compound  case  method  remark  core-level O 1s binding energy (from the Fermi level, calibrated to one measured line) [eV]
Cu(111) (clean surface)  O atom (in Cl2MoO; bonded to Mo) of the adsorbed product of the step MoO2Cl2 → MoOCl2* + O*, coverage 1.14 × 10¹⁴ cm⁻²  RPBE ΔSCF on r²SCAN+rVV10 geometries  its lab check passed, but had no case like this; not fully relaxed in its magnetic state; the product may have lower forms  530.43